At the r²SCAN+rVV10 level, the reaction [C2H5O]* + HfCl4 → Cl* + [C2H5O]HfCl3 at a full inhibitor layer of (3-aminopropyl)triethoxysilane (bound by APTES → SiC7H18NO2* + C2H5O*; 1.3 per nm²) on bare W(110) surface (1.48 nm² periodic slab model) (remark: not checked against measurements; the reference layer relaxed to a lower form) shows a transition-state energy (relative to the separated reactants) of 0.38 eV, an activation barrier (from the adsorbed state) of 0.88 eV and a reaction energy (from the separated reactants to the separated products) of -0.40 eV.